vdW-DF3-opt2 run on PtIrTi (space group P6_3/mmc) finished: density of states within about 0.2 eV of the Fermi level = 0.648 states/eV per atom
r2SCAN+SOC run on VTi6Sb2 (space group P-62m), neutral vanadium antisite on the Sb site, 27-atom host supercell finished: density of states within about 0.4 eV of the Fermi level = 1.013 states/eV per atom
hybrid DFT (HSE06) run on PdLa2Si3 (space group Fmmm), neutral La vacancy (next to 4 Pd and 8 Si), 24-atom host supercell finished: density of states within about 0.4 eV of the Fermi level = 0.292 states/eV per atom
HISS run on La2S3(010) slab (space group C2/m), thickness t = 18.9 Å finished: electron affinity = 2.47 eV
MACE-MPA-0 (machine-learned potential) run on Zn3Zr2 (space group P4/mbm) finished: lowest optical phonon at the zone centre (negative if imaginary) = 60.69 cm⁻¹
GFN1-xTB (tight binding) run on MoSi3C4 (space group Pmm2) finished: density of states within about 0.4 eV of the Fermi level = 0.360 states/eV per atom
hybrid DFT (HSE06) run on Al4GaIn3N8 (space group P3m1), neutral Li at an interstitial site, 48-atom supercell, referenced to the pure elements (remark: doubtful: it includes the strain energy of another functional's geometry) finished: formation energy = 1.90 eV
HSE06+D3(BJ) run on Sn2GeS3Se3 (space group P3m1) finished: computed widest gap near the Fermi level = 0.921 eV, computed gap between filled and empty levels = 0.921 eV